formula	case	method	remark	activation barrier from the separately adsorbed reactants [eV]
reaction Ru(tmm)(CO)3* + O* → Ru(tmm)(CO)2* + CO2* on Ru(0001)	tmm: trimethylenemethane	rev-vdW-DF2	this method missed its lab check; only an estimate, as no saddle converged	1.52